First-principles data

TbCrTeO$_{6}$ (space group P$\bar{3}$1c); r²SCAN+rVV10; bulk modulus 169 GPa